Within PBEsol, the band of the rock of NH2 bonded to N and Ru (mixed with the twist of NH2 bonded to N and Ru; one mode per cell) at the reacting site after the step O-Ru(EtCp)* + N2H4 → O-Ru(NHNH2)* + EtCpH (earlier: Ru(EtCp)(dmpd) binds at O-H and loses dmpd as Hdmpd; dmpd = 2,4-dimethylpentadienyl) on (101) surface of α-cristobalite SiO2 with 4.9 Q³ silanols/nm² (lateral cell size 1.6 nm²) (remark: such values missed their lab check in r2SCAN+rVV10; the product may have lower forms; less sure, as it couples to atoms that were held) is found to have a harm. freq. of 641 1/cm.